Computed values

When Mg2Ge2P3As (Pm) (-2% uniaxial strain along [001]) is calculated with r2SCAN, the strain energy is 2.252 meV/atom and the uniaxial normal stress (compression negative) is -1.544 GPa.

We ran rVV10 on Te₇O₆F₃₀ (R3̄, #148) and found that its ΔEf is -1.80 eV atom⁻¹.